Computed values

1. tetragonal ZnIn2SiN4 (I-42m, tetragonal): SOGGA (remark: without LO-TO splitting) maximum zone-center phonon frequency (no LO-TO splitting) 766 cm⁻¹
2. tetragonal InAl2P3 (I-4m2, tetragonal): DFT-PBEsol elastic-constant Debye temperature TD 415.0 K